formula	space group	case	theory	remark	result
gas-phase ligand exchange between Sn(N(CH3)2)4 and Al(CH3)3 yielding Sn(N(CH3)2)3(CH3) and Al(N(CH3)2)(CH3)2	-	-	transition-state theory with Eckart tunneling on ωB97M-V//ωB97X-D3(BJ)	not checked against measurements; overstated, as the saddle lies below the reactants	log₁₀ reaction probability per collision (100 °C, high-pressure limit) -0.1; log₁₀ reaction probability per collision (200 °C, high-pressure limit) -0.8; log₁₀ reaction probability per collision (300 °C, high-pressure limit) -1.7; log₁₀ reaction probability per collision (400 °C, high-pressure limit) -2.3
InP	-	In on the P site (In_{P}), net spin 0 μB at charge +4 and 1 μB at charge +3	hybrid DFT (HSE06)	one charge is never the lowest (negative U); the carrier changes its orbital on the way; such barriers missed their lab check, and real ones can be far lower	ΔEb for e⁻ capture (Marcus), initial charge state +4 0.13 eV; hole capture barrier Eb (classical, CCD, initial charge state q = +3) 0.02 eV; Marcus activation energy for hole capture by the defect in charge state +3 0.01 eV
the reaction WBr5(g) + 5/4 CH3OH(g) → W(s) + 5/4 CO(g) + 5 HBr(g)	-	-	optB88-vdW//rev-vdW-DF2	this method missed its lab check, putting depositions too far uphill	electronic reaction energy ΔEr 3.15 eV; ΔG_rxn (200 °C, each gas at 1 bar) 0.01 eV; ΔG_rxn (300 °C, each gas at 1 bar) -0.52 eV; ΔG_rxn (400 °C, each gas at 1 bar) -1.04 eV
monoclinic HfO2	-	Mg-Ti pair (Mg_{Hf}–Ti_{Hf}), in its lowest form at each charge	DD-r2SCAN	not checked against measurements	relaxation volume ΔV_rel of the -2 charge state, Fermi energy at the valence band edge -1.3 Å³; Ω_rel for q = -2 with EF at the conduction-band minimum -3.8 Å³; linear strain dependence of the formation energy under in-plane biaxial tension on (001), defect charge -2, Fermi level pinned at the valence band edge 66 meV/%; slope of defect formation energy vs. tensile strain, uniaxial stress along [100], charge -2, Fermi level at the valence band edge -70 meV/%
reaction Al(iPr-amd)(CH3)2* → Al(iPr-amd)(CH3)* + CH3* on Al-terminated NiAl(100)	-	iPr-amd: N,N'-diisopropylacetamidinate	r2SCAN+rVV10//rev-vdW-DF2	this method puts whole depositions too far uphill	reaction energy with each species adsorbed separately -0.77 eV
3C-SiC	-	Li on the C site (Li_{C}), charge +1, 2 unpaired electrons, Li relaxed off the site, like an interstitial beside a vacancy, no free-carrier scattering, 1e20 defects/cm³	HSE06 (partly with r2SCAN force constants) + T-matrix and Boltzmann transport	the same calculation in r2SCAN missed its lab check on dopants that give free carriers; leaves out scattering by the defect's spin or reorientation; from a small supercell, whose images affect the defect strongly; rough, as a distortion around the defect is nearly unstable	average defect scattering rate of 2 THz phonons from mass contrast alone 0.0021 ns⁻¹; average defect scattering rate of 3 THz phonons from mass contrast alone 0.011 ns⁻¹; average defect scattering rate of 4 THz phonons from mass contrast alone 0.035 ns⁻¹; average defect scattering rate of 6 THz phonons from mass contrast alone 0.19 ns⁻¹; average defect scattering rate of 8 THz phonons from mass contrast alone 0.78 ns⁻¹; average defect scattering rate of 12 THz phonons from mass contrast alone 1.5 ns⁻¹
reaction Ru(PhEt)(chd)(g) + 28 H2O(g) → Ru(s) + 14 CO2(g) + 37 H2(g)	-	PhEt: ethylbenzene, chd: 1,3-cyclohexadiene	CCSD(T) with measured sublimation enthalpies	-	ΔH_298K for the reaction 11.97 eV
amorphous indium-gallium oxide (2:1 In:Ga)	-	O atom (bonded to 2 In and 1 Ga; 3.48 Å from the defect) at interstitial H (charge -1; as a hydroxyl; nearest metals Ga at 2.3 Å, Ga at 2.4 Å, In at 2.6 Å, In at 2.8 Å and Ga at 3.0 Å)	DFT (r2SCAN)	such values missed their lab check; a learned potential made the glass; it may ionize in a larger cell; metals trap two of the electrons, and in HSE06 such forms are almost never as stable as charge +1; includes a lasting rearrangement of the glass	¹⁷O quadrupolar coupling constant C_Q 5.84 MHz; asymmetry ηQ of the quadrupole coupling tensor 0.86
amorphous gallium-zinc oxide (2:1 Ga:Zn)	-	Ga atom (bonded to 4 O; 3.81 Å from the defect) at an O vacancy holding one H (charge +1; as H on metal; the missing O was bonded to 2 Ga and 1 Zn; nearest metals Ga at 2.1 Å, Zn at 2.4 Å, Ga at 2.5 Å, Ga at 2.6 Å and Zn at 3.2 Å)	LAK on r2SCAN geometries	such values missed their lab check; a learned potential made the glass	quadrupole interaction constant C_Q of the ⁷¹Ga nucleus 28.3 MHz
solid Er(iPr-guan)3	-	molecular crystal, space group P-1, 2 formula units per primitive cell	r2SCAN+rVV10//rev-vdW-DF2	the same calculation in rev-vdW-DF2 missed its lab check on differences between like compounds	ΔH_sub(298 K) 155.9 kJ mol⁻¹
Si(100)-2×1 saturated with one OH and one H per dimer (OH groups aligned on one side of the row)	-	band of the symmetric C-H stretch of CH3 bonded to Si (3 modes per cell) at the reacting site after the step O-H* + SiMe3(NMe2) → O-SiMe3* + HNMe2, 1.2 nm² cell	r2SCAN+rVV10	not checked against measurements; the product may have lower forms	surface-normal component of the infrared intensity per cell 2.7 km/mol
layer of (100)-oriented o-Hf0.5Zr0.5O2 with an amorphous Al2O3 underlayer	-	O atom (bonded to 3 Al at 1.77 to 1.85 Å; 2.7 Å from the defect's centre; 2.4 Å into the amorphous Al2O3 from the interface) at an O vacancy (charge -1; spin moment 1 μB; at the interface) in a stack	PBEsol ΔSCF on HSE06 geometries	atoms' shifts narrowly missed their lab check; one small model of the interface; the alloy is an ordered stand-in; the mean of any spin-split line; includes this model's interface dipole	chemical shift of the O 1s line relative to its mean in defect-free orthorhombic Hf0.5Zr0.5O2 0.19 eV
cubic Y2O3	Ia-3	F on O's site next to N on O's site, charge +1, spin 1/2, about C1 symmetry, nucleus: Y with 4 O at 2.16 to 2.30 Å, 1 N at 2.31 Å and 1 F at 2.53 Å, 2.31 Å from the atom with the most spin	hybrid DFT (HSE06)	the isotropic part lacks core polarization	smallest-magnitude principal value of the ⁸⁹Y hyperfine tensor 8.00 MHz; yttrium-89 principal hyperfine coupling of intermediate magnitude 8.45 MHz; ⁸⁹Y hyperfine A-tensor eigenvalue of largest magnitude 8.74 MHz
MoBr4* dissociation to MoBr3* + Br* on Al/Mo(110) with 14.3 Al atoms/nm²	-	1.12 nm² cell	harmonic transition-state theory on optB88-vdW//rev-vdW-DF2	the same calculation in rev-vdW-DF2 missed its lab check on clean surfaces' barriers; it may split as it lands; may be too fast, as any rise to the separated fragments isn't counted	log10 of the forward rate coefficient in s⁻¹ at 200 °C 11.1; log10 of the forward rate coefficient in s⁻¹ at 300 °C 11.3; log10 of the forward rate coefficient in s⁻¹ at 400 °C 11.5
H adatom on I-precovered, Al-terminated Al3Ta(110) (5.7 I/nm²)	-	1.4 nm² cell	r2SCAN+rVV10//rev-vdW-DF2	the same calculation in rev-vdW-DF2 missed its lab check on clean surfaces	formation energy referenced to gas-phase H2 -0.46 eV; change in adsorption energy relative to the clean surface (positive = weaker binding) -0.51 eV
H elimination from adsorbed Rh(CH2CHCH2)(CO)2 to adsorbed Rh(CH2CCH2)(CO)2 on Si-terminated RhSi(011) (MnP-type, lattice axes b < a < c) carrying 20.2 Rh/nm²	-	1.58 nm² cell	optB88-vdW//rev-vdW-DF2	the same calculation in rev-vdW-DF2 missed its lab check on clean surfaces' barriers; the surface itself rearranges	TS energy vs. gas-phase reactant -3.56 eV; change in transition-state energy from the clean surface, with both energies relative to the gas -2.64 eV
the reactant complex of the gas-phase ligand exchange Cu(iPr-amd) + SiCl4 → CuCl + SiCl3N(C(CH3)(NCH(CH3)2))(CH(CH3)2)	-	singlet; iPr-amd: N,N'-diisopropylacetamidinate	ωB97X-D3(BJ)	-	entropy relative to the separated reactants at 298 K and 1 bar -153.5 J/(mol K); Hirshfeld charge of the first reactant fragment -0.14 e
anatase TiO2 co-doped with 2 Y and 1 W on Ti sites per 16 formula units	-	lowest arrangement found, stress-free, space group P1	HSE06 on r2SCAN+rVV10 geometries	not checked against measurements	calculated VBM–CBM gap 3.7 eV
CO adsorbed on β-Si3N4(10-10) with 4.5 NH2 and 4.5 NH per nm²	-	coverage 0.76 per nm², intact	ωB97M-V//r2SCAN+rVV10	not checked against measurements	adsorption energy E_ads (negative = exothermic) -0.21 eV
WC	P-6m2	WC-type structure, in compression along [10-10], other stresses relaxed	DFT (PBEsol)	-	true compressive stress at 0.8% compression 5.07 GPa; true compressive stress at 2% compression 13.1 GPa; true compressive stress at 4% compression 27.1 GPa; true compressive stress at 6% compression 42.0 GPa; true compressive stress at 8% compression 58.2 GPa; true compressive stress at 10% compression 74.4 GPa
a Ga vacancy near the interface of Al2SiO5 on GaN(0001)	-	1.5 Å into the GaN from interface 2, the N face, (000-1), of GaN against Al2SiO5, at a site bonded to 4 N	TASK	one site in one model; not converged with the cell's size; the same calculation in HSE06 missed its lab check	U_eff = E(q+1) + E(q−1) − 2E(q) at q = -2 0.94 eV
zinc-blende SiGe	F-43m	Re on the Si site (Re_{Si}), an ordered alloy, charge 0, spin 1/2, about D2d symmetry, nucleus: Re with 4 Ge at 2.42 to 2.43 Å, part of the defect and with the most spin	hybrid DFT (HSE06)	transition-metal guests' couplings missed their lab check; the orbital term is left out, and may be large	anisotropic ¹⁸⁷Re hyperfine constant b (A∥ = a + 2b) -167 MHz
gas-phase dissociative ionization of the Co(CO)2(NO)–pyridine complex to Co(CO)2(NO)⁺, free neutral pyridine and 2 electrons	-	py: pyridine	PBE0-D3(BJ)//ωB97X-D3(BJ)	not checked against measurements	thermochemical threshold Eth(0 K) 8.69 eV
monoclinic (P21/c) ZrO2 with Sc on 3.12% of the cation sites and H on 1.56% of the anion sites	-	stress-free, one quasi-random Zr31ScO63H cell	HSE06 on r2SCAN+rVV10 geometries	not checked against measurements	highest occupied level relative to that of the polar Pca2_1 phase, aligned at the anions -0.02 eV; CBM relative to the polar Pca21 phase's CBM, anion-aligned -0.23 eV